Computed values

Calculations on the (01$\bar{1}$2) surface plane of AuAg (space group R$\bar{3}$m) with r²SCAN yield a vacuum work function of 4.7 eV.
With r2SCAN+U, we obtain for Ru$_3$Sr$_2$O$_8$ (space group C2/m) a density ρ of 5.57 g/cm^3 and a signed distance to the hull of all other phases (positive above) of -6 meV/atom.